Computed values

We ran r2SCAN on Co₃Fe₅Mn₂ (space group #10) and found that its net spin moment is 2.37 μ_B/atom.

We ran optPBE-vdW on CrSc₃N₄ (space group #13) and found that its net spin moment is 0.00 μ_B/atom.

We ran HSE06 on Zn₃Cr (space group #139) (↑↓↑↓ spin stacking of (001) planes) and found that its net spin moment is 0.00 μ_B/atom.

When Ag₃Co₄ (space group #139) is calculated with PBEsol, the net spin moment is 0.93 μ_B/atom.

We ran LDA on manganese silicon telluride (space group #163) (remark: not the ground state) and found that its net spin moment is 1.16 μ_B/atom.

We ran v2-sregTM on VHgS₂ (space group #26) (↑↓↑↓ spin stacking of (100) planes) and found that its net spin moment is 0.00 μ_B/atom.

We ran r2SCAN on PdFe₃Ir₃ (space group #63) (under 6 GPa pressure) and found that its net spin moment is 0.00 μ_B/atom.

When WMnSe4 (space group C2/m) is calculated with LDA, the net spin moment is 0.37 μ_B/atom.

We ran GAM on GdBa₂SbO₆ double perovskite and found that its net spin moment is 0.70 μ_B/atom.

We ran LDA+SOC on L11 CoPt and found that its net spin moment is 1.01 μ_B/atom. When CoPt (tetragonal, P4/mmm) is measured, the saturation moment per atom is 1.18 μB (low temperature).

We ran MS0 on Al₂InVBa₂S₈ (space group #111) and found that its net spin moment is 0.14 μ_B/atom.

When Nb₂CrCN₂ (space group #164) is calculated with LDA, the net spin moment is 0.35 μ_B/atom.

When CuUSb₂ (space group #129) is calculated with BEEF-vdW, the net spin moment is 0.64 μ_B/atom.

We ran Hartree-Fock on MnCd₃Te₄ (space group #160) (↑↓↑↓ spin stacking of (101̄0) planes) and found that its net spin moment is 0.00 μ_B/atom.

We ran PBEsol on GaRuCr (space group #156) (remark: doubtful) and found that its net spin moment is 0.21 μ_B/atom.

When ruthenium(III) iodide (space group #12) is calculated with rVV10, the net spin moment is 0.23 μ_B/atom.